tetragonal EuRh₂As₂(100) surface (space group I4/mmm), 4.0 Å thick film / SevenNet-l3i5 (machine-learned potential) / surface energy 0.80 J/m^2
InGa2P3 (space group Imm2), (010) surface, 5.9 Å film / DFT (PBE) / EA 5.06 eV
Pt (space group Fm-3m), (001) surface, 15.7 Å film / PET-OMat-S (machine-learned potential) / surface energy 1.89 J/m^2 [observed: Pt (Fm-3m): mean surface energy 2.28 J/m² (at the melting point)]
wurtzite ZnO (space group P63mc), (10-10) surface, 14.2 Å film / HSE06@PBE / calculated energy band gap 2.44 eV [observed: bulk ZnO (hexagonal, P63mc): band gap 3.3 eV]
AuAg3 (space group P63/mmc), Ga substituting for Au, 1 in 6 / DFT (PBEsol) / a 5.710 Å / unit cell dimension c 4.721 Å / average nearest-neighbor distance at the 12-coordinate dopant site 2.853 Å / lattice volume change on a per-atom basis -0.299 %
orthorhombic RuNiSi₂(100) surface (space group Pmn2₁), 7.5 Å thick film / HSE06 hybrid DFT / calculated energy band gap 0.00 eV
orthorhombic TaNbN₂(010) surface (space group Imm2), 7.2 Å thick film / PET-OMat-S (machine-learned potential) / surface energy 2.93 J/m^2
rhombohedral Cd₂Zn₃S₄Te (space group R3m) / DFT (PBE) (remark: without LO-TO splitting) / highest optical phonon frequency at Γ 315 cm-1
In2Ga3AlN6 (space group Cm) / DFT (PBEsol) / average distance from In to its 4 nearest neighbors 2.108 Å
rhombohedral LuY(101̄0) surface (space group R3̄m), 6.0 Å thick film / DFT (PBE) (remark: doubtful: it includes the strain energy of another functional's geometry) / surface energy 1.09 J/m^2
orthorhombic CsRbSnIBr₅ (space group Imm2) / HSE06 hybrid DFT (remark: doubtful: it includes the strain energy of another functional's geometry) / excess enthalpy over a mechanical mixture of F4̄3m CsRbSnI₆ and F4̄3m CsRbSnBr₆ 3.778 meV/atom
SnPbO₂, 2D sheet / DFT (PBEsol) / E_vac − E_VBM 4.71 eV